Simulation summary

Q: What does PET-OMAD-S (machine-learned potential) give for Sr2GaNbO6 (I4/m, tetragonal)?
A: The wavenumber of the lowest-lying optical phonon at the Brillouin zone centre (negative if imaginary) is 26.55 cm-1.

Q: What does M06-SX give for BeZnSn2N4 (I-4, tetragonal)?
A: The computed electronic band gap is 2.07 eV.